Computed values

At the PET-OMAD-S+D3(BJ) (machine-learned potential) level, trigonal Hf$_{2}$ZrS$_{6}$ (P$\bar{3}$m1) (-0.75% isotropic strain within the (0001) plane) shows a strain energy of 1.120 meV per atom and a mean in-plane stress σ$_{∥}$ (positive = tensile) of -1.211 GPa.

At the PET-MAD-S 1.6 (machine-learned potential) level, cubic perovskite CsHgF$_{3}$ (+2% isotropic strain within the (001) plane) shows a strain energy of 4.286 meV per atom and a mean in-plane stress σ$_{∥}$ (positive = tensile) of 1.736 GPa.

According to PBE, Cd5HgZn2Se8 (P3m1) (+2% uniaxial strain along [0001]) has a strain energy of 2.153 meV per atom and a uniaxial stress (+ tensile, − compressive) of 1.315 GPa.

According to PET-OMAD-S+D3(BJ) (machine-learned potential), monoclinic CdPTe$_{3}$ (C2/m) (+3.6% isotropic strain within the (001) plane) has a strain energy of 14.45 meV per atom and a mean in-plane stress σ$_{∥}$ (positive = tensile) of 2.271 GPa.

At the r2SCAN level, hexagonal Nb$_{2}$W$_{3}$C$_{2}$N$_{3}$ (P$\bar{6}$m2) (-2% isotropic strain within the (0001) plane) (remark: doubtful) shows a strain energy of 22.25 meV per atom.

At the r2SCAN level, KRbAl2Ge2O8 (P3) (+3% biaxial strain in the (0001) plane) shows a strain energy of 8.814 meV per atom and a mean in-plane stress σ$_{∥}$ (positive = tensile) of 3.133 GPa.

At the MACE-MPA-0 (machine-learned potential) level, AlPO4 (P21) (+3% biaxial strain in the (010) plane, other dimensions held) shows a strain energy of 5.463 meV per atom and a mean in-plane stress σ$_{∥}$ (positive = tensile) of 1.797 GPa.

At the PBEsol level, tetragonal lead titanium oxide (ε$_{biax}$ = +2.4% in the (001) plane, all other strains zero) shows a strain energy of 13.89 meV per atom and a mean in-plane stress σ$_{∥}$ (positive = tensile) of 7.311 GPa.

According to RPBE, cubic rubidium auride (RbAu) (Pm$\bar{3}$m) (ε$_{biax}$ = +2.25% in the (001) plane, all other strains zero) has a strain energy of 2.599 meV per atom and a mean in-plane stress σ$_{∥}$ (positive = tensile) of 0.447 GPa.

At the PBE level, hexagonal LaFe$_{3}$Si$_{2}$ (P6/mmm) (ε$_{biax}$ = +2.4% in the (0001) plane, all other strains zero) (remark: doubtful) shows a strain energy of 13.79 meV per atom.

At the MACE-MPA-0 (machine-learned potential) level, magnesite (magnesium carbonate) (-1.5% isotropic strain within the (11$\bar{2}$0) plane) shows a strain energy of 3.064 meV per atom and a mean in-plane stress σ$_{∥}$ (positive = tensile) of -3.522 GPa.

According to LDA, monoclinic ordered Mg$_{0.4}$Zn$_{0.6}$O (Cm) (uniaxial strain ε = +1% along [100]) has a strain energy of 0.531 meV per atom and a uniaxial stress (+ tensile, − compressive) of 1.649 GPa.